DFT results

Compound & Case & Theory & Remark & Result \\
\hline
Ga_Si near the interface of the SiO2-capped polar faces of Al0.25Ga0.75N & 2.0 Å into the amorphous SiO2 from interface 2, the N face, (000-1), of Al0.25Ga0.75N against SiO2, at a site bonded to 1 N + 3 O & HSE06 & one site in one model & total spin magnetic moment (q = 0) 1 μ_B; nearest-neighbor distance of the Ga atom, to O, charge state 0 1.757 Å; atomic charge of Ga in the intrinsic atomic orbital basis, charge state 0 1.18 e; highest Hirshfeld atomic spin density, on N, q = 0 0.71 μ_B \\
one adsorbed gold atom at a step with a triangular microfacet (B type) on the (0001) surface of ruthenium & - & PBEsol & - & nearest-neighbor Ru distance at the step foot 2.68 Å; Bader charge at the foot of the step -0.33 e; absolute value of the Hirshfeld magnetic moment at the step's foot 0.00 μ_B \\
baddeleyite-type hafnia & Ba–F complex (Ba_{Hf}–F_{i}), charge -1, on the O site with 3 Hf at 2.04 to 2.14 Å, atom: O with 1 O at 1.49 Å, 3 Hf at 2.11 to 2.84 Å and 1 Ba at 2.70 Å, part of the defect & HSE06 ΔSCF on r2SCAN geometries & such values missed their lab check & O 1s BE shift referenced to the mean over O sites in the pristine host 1.97 eV \\
germanium-I & B–S complex (B_{Ge}–S_{Ge}), at the measured lattice, charge +1 & r2SCAN & such values missed their lab check; one k-point can split like atoms by about 0.3 eV & initial-state Ge 2p core-level shift (CLS) in binding energy vs. pristine bulk, mean over 3 atoms 2.8 Å from the defect centre 0.09 eV; initial-state Ge 2p core-level shift (CLS) in binding energy vs. pristine bulk, mean over 3 atoms 3.3 Å from the defect centre 0.89 eV; initial-state Ge 2p core-level shift (CLS) in binding energy vs. pristine bulk, mean over 5 atoms 4.0 Å from the defect centre 0.19 eV; initial-state Ge 2p core-level shift (CLS) in binding energy vs. pristine bulk, mean over 5 atoms 4.2 Å from the defect centre 0.27 eV; initial-state Ge 2p core-level shift (CLS) in binding energy vs. pristine bulk, mean over 3 atoms 4.9 Å from the defect centre 0.12 eV \\